First-principles data

TaWAs2 (Imm2, No. 44) by DFT (LDA) => bulk modulus 216 GPa
CaGeF4 (Amm2, No. 38) by DFT-PBEsol => bulk modulus 63 GPa
La4O4TeS (Cmmm, No. 65) by DFT-PBEsol => bulk modulus 76 GPa
CsLiZrF6 (P312) by DFT-PBEsol => bulk modulus 23 GPa
SrAuSi (P-6m2) by DFT-HSE06 => bulk modulus 65 GPa
Y2PtTe (R-3m) by DFT-PBEsol => bulk modulus 73 GPa
Mg8NiRh3 (C2/m) by SevenNet-l3i5 (machine-learned potential) => bulk modulus 69 GPa
Ga3GeSe2 (Immm) by DFT-PBEsol => bulk modulus 67 GPa